Simulation summary

1. Ge2TiF8 in C2/m: rVV10 ΔH_f -2.81 eV/atom